First-principles data

Formula & System & Functional & Length of the new Si-C bond in the product [Å] & Length of the new Cl-Si bond in the product [Å] \\
\hline
4H-polytype SiC, (0001) surface with bilayer steps, remaining dangling bonds terminated by H & reaction SiH3Cl(g) → SiH3* + Cl* (dissociative adsorption; SiH3 goes to the C atom and Cl to the Si atom) at an atom of a step's edge and the lower terrace's nearest (bare C and bare Si), 2.62 nm² surface cell & r²SCAN+rVV10 & 1.93 & 2.08 \\